DFT results

When Re₂Yb₅O₁₂ [C2/m] is calculated with r²SCAN, the N(EF) with SOC is 0.50 per eV per atom.

We ran r²SCAN on SnGa₂Ca₂ [Cmmm] and found that its N(EF) with SOC is 0.39 per eV per atom.

When Au₄NiMg₅ [P4/mmm] is calculated with r²SCAN, the N(EF) with SOC is 0.31 per eV per atom.

We ran r²SCAN on InNi₄Sb [Cmcm] and found that its N(EF) with SOC is 0.54 per eV per atom.

We ran r²SCAN on Sn₃Au₄MgBa₂ [P4̄m2] and found that its N(EF) with SOC is 0.40 per eV per atom.

When CoCuSn6 [R-3] is calculated with r²SCAN, the N(EF) with SOC is 0.55 per eV per atom.

We ran r²SCAN on Zn₂IrTa [Pmmn] and found that its N(EF) with SOC is 0.30 per eV per atom and its E_coh (SOC) is 4.56 eV per atom.

When In₂IrLa₃ [Cmmm] is calculated with r²SCAN, the N(EF) with SOC is 0.90 per eV per atom.